DFT results

Crystal, Symmetry, Theory, Remark, Result
Ta6B4C5, No. 12, r2SCAN, -, energy above the convex hull of competing phases 129 meV/atom; cohesive energy 7.92 eV atom⁻¹; DOS at EF 0.26 per eV per atom
NbGaGe, No. 63, r2SCAN, -, energy above the convex hull of competing phases 16 meV/atom
Ag15CuTa15NbO48, P1, r²SCANh, -, energy above the convex hull of competing phases 19 meV/atom
Y3O2, P63/mmc, r2SCAN, -, energy above the convex hull of competing phases 79 meV/atom; DOS at EF 0.27 per eV per atom
Ge3MoTe3O2F16, C2, r²SCAN+rVV10, -, energy above the convex hull of competing phases -1 meV/atom
MgRhIr2AlGe, No. 62, r2SCAN, -, energy above the convex hull of competing phases 61 meV/atom; DOS at EF 0.30 per eV per atom
Lu3Zr3Ni2, No. 38, r2SCAN, -, energy above the convex hull of competing phases 79 meV/atom
ordered Cs0.5Na0.5CaReO5, No. 129, r2SCAN, -, energy above the convex hull of competing phases 13 meV/atom
CaBi2O6, No. 162, HSE06, with spin-orbit coupling, energy above the convex hull of competing phases 53 meV/atom
ordered TiGe0.5Si1.5, No. 38, r2SCAN, -, energy above the convex hull of competing phases 37 meV/atom; cohesive energy 5.03 eV atom⁻¹; DOS at EF 0.21 per eV per atom
AcBi12Sc11O36, P1, r2SCAN, with spin-orbit coupling, energy above the convex hull of competing phases 41 meV/atom
NaNbO3, No. 13, r2SCAN, -, energy above the convex hull of competing phases 58 meV/atom
Cu11Au7Si2, No. 8, r2SCAN, -, energy above the convex hull of competing phases 36 meV/atom
W2Re3O2N8H5, No. 8, r²SCAN+rVV10, -, energy above the convex hull of competing phases 7 meV/atom
LaBiO2S, No. 107, r²SCAN+rVV10, with spin-orbit coupling, energy above the convex hull of competing phases 88 meV/atom
Zr3Ir3SiP2, No. 189, r2SCAN, -, energy above the convex hull of competing phases 16 meV/atom; DOS at EF 0.47 per eV per atom
CaPbCu6Al8O24, No. 200, r2SCAN, -, energy above the convex hull of competing phases 35 meV/atom
RbCa23BiZr3O32, No. 8, r²SCAN0, -, energy above the convex hull of competing phases 31 meV/atom
CaHg2O2, No. 12, r2SCAN, -, energy above the convex hull of competing phases 25 meV/atom
Tl2TiF6, No. 166, r2SCAN, -, energy above the convex hull of competing phases 15 meV/atom
NaLiAl3SbTe4, No. 1, r²SCAN+rVV10, -, energy above the convex hull of competing phases 65 meV/atom
LiAlSi2As4, Pc, r2SCAN, -, energy above the convex hull of competing phases 19 meV/atom
Li4RhH5, I4/m, r²SCAN+rVV10, -, energy above the convex hull of competing phases 24 meV/atom; DOS at EF 0.14 per eV per atom
Sr6Pb12(OH)4S15Br2, C2/m, vdW-DF3-opt2, -, energy above the convex hull of competing phases 21 meV/atom
Ba16AcSn15O47F, P1, B3LYP, -, energy above the convex hull of competing phases 41 meV/atom
Ti29N31, No. 2, r2SCAN, -, energy above the convex hull of competing phases -6 meV/atom; cohesive energy 6.65 eV atom⁻¹; DOS at EF 0.30 per eV per atom
BiAlSn6O16, No. 12, r2SCAN, -, energy above the convex hull of competing phases 40 meV/atom; cohesive energy 4.80 eV atom⁻¹
ZrOsP, No. 189, r2SCAN, with spin-orbit coupling, energy above the convex hull of competing phases 38 meV/atom
ZnIn2SiP4, No. 121, r²SCAN+rVV10, -, energy above the convex hull of competing phases 32 meV/atom
Ba8Ta14WTcO48, C2, r2SCAN, -, energy above the convex hull of competing phases 30 meV/atom
HfZr7AgAl2Pb4N4, No. 6, r2SCAN, with spin-orbit coupling, energy above the convex hull of competing phases 111 meV/atom
Ra2Hf6N9, No. 162, r2SCAN, -, energy above the convex hull of competing phases 28 meV/atom